Computed values

1. HCOO adsorbed on the Rh(111) surface precovered with 4.0 × 10^14 C atoms/cm², surface cell area 1.01 nm²: rev-vdW-DF2 shortest bond from adsorbate O to surface Rh 2.09 Å, O-C bond length within the adsorbate 1.27 Å, C-H bond length within the adsorbate 1.11 Å